Simulation summary

rhombohedral RuAlCl6 (R-3m, No. 166), -2% [0001] uniaxial strain | r2SCAN+rVV10 (remark: not the ground state) | mean transverse strain 0.508 %